First-principles data

body-centered cubic vanadium metal(4 1 1) surface by PBEsol → surface energy 2.93 J/m² [lab value: V (bcc, Im-3m): mean surface energy 2.5 J/m²]